beta-Si3N4, Mn_Si center, net spin 2 μB at charge +1 and 3 μB at charge 0
functional: DD-r2SCAN
remark: from an extrapolated curve; such barriers missed their lab check, and real ones can be far lower
height of the crossing point above the initial-state minimum in the configuration coordinate diagram, hole capture at q = 0: 0.01 eV

monoclinic HfO2 (space group P21/c), Mo_i center, net spin 1 μB at charge +3 and 2 μB at charge +2, in a metastable form at charge +2
functional: DFT-HSE06
remark: a lower electronic state was found; such barriers missed their lab check, and real ones can be far lower
classical electron-capture energy barrier from the crossing of the configuration-coordinate curves, initial charge +3: 0.70 eV
ΔE_b for e⁻ capture (Marcus), initial charge state +3: 0.21 eV